Simulation summary

At the LDA level, a (110) slab of MnN (manganese mononitride) (I4/m, tetragonal) (5.3 Å slab) shows a work function of 5.55 eV.
According to SevenNet-0 (machine-learned potential), a neutral S vacancy (site 1 of 4) in KCr5S8 (C2/m) (28-atom cell, from the pure elements) (remark: not the ground state) has a formation energy of 1.87 eV.
According to SOGGA, a (110) slab of Ti<sub>2</sub>TaSb (P4/mmm, tetragonal) (7.3 Å slab) has a work function of 4.24 eV.
At the SevenNet-l3i5 (machine-learned potential) level, the point defect Au<sub>Sn</sub> in NiAs-type PtSn (site fraction 1/16) shows a substitution energy of 1.24 eV.